Computed values

Sb2AsPO10 (C2, #5), -0.75% strain applied along the [001] axis by PET-OMAD-S (machine-learned potential) → atomic volume 13.1 Å3/atom
Ge2SiN4 (R3m, #160) by DFT (PBE) → atomic volume 9.6 Å3/atom
InB2Sb3 (P3m1, #156) by DFT (PBE) → atomic volume 23.4 Å3/atom
Hf2ZrCN (R3m, #160), -0.5% (0001) biaxial strain by SCAN → atomic volume 14.4 Å3/atom
ZrNiB (Pmmn, #59) by DFT (PBE) → atomic volume 12.3 Å3/atom
Ge3Si (P3m1, #156), -4.5% (0001) biaxial strain by DFT (PBE) → atomic volume 21.1 Å3/atom
Ba2Hf2Se3Te3 (P-6m2, #187) by DFT (PBE) → atomic volume 32.4 Å3/atom
Y2CdSe4 (Fd-3m, #227), 1 GPa by DFT-LDA → atomic volume 26.6 Å3/atom